With r2SCAN+rVV10, we obtain for the ligand transfer F* + BFCl2 → Cl* + BF2Cl, which hands Cl to a top Li atom (originally bonded to 5 F) on (100) facet of LiF (1.18 nm² supercell) (remark: the saddle covers only a later part of the step) a r(Cl-Li) at the TS, bond formed of 3.16 Å, a r(B-F) at the TS, bond formed of 1.39 Å, an interatomic B-Cl distance in the activated complex (bond cleaved by the reaction) of 1.92 Å, a length of the shortest of 5 scissile F-Li bonds in the transition-state geometry of 1.91 Å, a length of the longest of 5 scissile F-Li bonds in the transition-state geometry of 4.60 Å and a lower bound on ν‡, the imaginary frequency at the saddle point of 57 1/cm.